First-principles data

DFT-r2SCAN gives C14 YOs2 in P6_3/mmc ((0001) plane strained biaxially by -1.5%) (remark: doubtful) an energy relative to the unstrained cell of 8.752 meV/atom.
DFT-PBE predicts that NbP in I4_1md ((001) plane strained biaxially by +1%) has a volume of 16.1 Å³/atom.